Computed values

Compound & Space group & System & Functional & Remark & ΔH_f [eV per atom] \\
\hline
MoReS₄ & C2/m & ultrathin sheet, thickness 1 layer & PBE & doubtful: it includes the strain energy of another functional's geometry & -0.63 \\